Calculated properties

According to r²SCAN+D3(BJ)-ATM, NaSc2BiO6 (space group No. 146) has a static k value of 13.9.